At the GGA-PBE level, zinc-blende carborundum (shear strain of +5.4% between the [001] and [110] directions) shows an electron effective mass of 0.29 electron masses. In the lab, unstrained SiC (3C, F-43m) shows an electron mass of 0.32 m_e (conductivity). According to vdW-DF-cx, rutile SnO2 (space group P42/mnm) (at 6 GPa) has an electron effective mass of 0.15 electron masses. Experiment gives SnO2 (P42/mnm) at ambient pressure an electron mass of 0.3 m_e (density-of-states). At the GGA-PBEsol level, GaBNP (space group P3m1) (+3% (0001) biaxial strain, out-of-plane dimension fixed) (remark: doubtful: the gap is so narrow that the bands may be inverted) shows an electron effective mass of 0.22 electron masses. At the MS2 level, cristobalite-type boron arsenate (space group I-4) (pressure: 6 GPa) shows an electron effective mass of 0.62 electron masses. At the r²SCAN level, marshite (cuprous iodide) shows an electron effective mass of 0.18 electron masses. Measurements on it find an electron mass of 0.33 m_e (weighted average over directions). At the rVV10 level, GaAl2BN4 (space group I-42m) (ε_biax = +0.8% in the (100) plane) shows an electron effective mass of 0.41 electron masses. According to r²SCAN, zinc-blende ZnS (ε_biax = -1.5% in the (001) plane) has an electron effective mass of 0.20 electron masses. When unstrained ZnS (zincblende, F-43m) is measured, the electron mass is 0.3 m_e (298 K). According to GGA-PBE, ordered Sc0.5Al0.5N (space group P-4m2) (ε_biax = +0.75% in the (100) plane) has an electron effective mass of 0.64 electron masses. According to GGA-PBEsol, rock-salt caesium iodide has an electron effective mass of 0.33 electron masses. In the lab, CsI (CsCl type, Pm-3m) shows an electron mass of 0.96 m_e (polaron mass). At the LDA level, LiBGeO4 (space group I-4) shows an electron effective mass of 0.63 electron masses. At the BLYP level, TiSiC2 (space group P-4m2) (ε_biax = +2% in the (110) plane) shows an electron effective mass of 0.52 electron masses. According to GLLB-SC, InAl2N3 (space group I-4m2) (ε_biax = -1.5% in the (001) plane) has an electron effective mass of 0.25 electron masses.